We ran r2SCAN meta-GGA on $\mathrm{Pb_{Al}}$ in cubic ordered Ga$_{0.75}$Al$_{0.25}$P (P$\bar{4}$3m) (ordered alloy) (remark: this charge state isn't settled) and found that its shortest Pb–P bond length, q = 0 is 2.64 Å, its Pb dopant offset from the lattice site at q = 0 is 0.01 Å, its shortest Pb–P bond length, q = -1 is 2.69 Å and its Pb dopant offset from the lattice site at q = -1 is 0.31 Å.